Simulation summary

crystal  symmetry  method  remark  energy of mixing from FeTaTe3 and FeTaSe3 in the P21/m structure [meV/atom]  Poisson's ratio (Hill average)
TaFeTeSe2  Pm  rVV10  not the ground state  7.097  0.269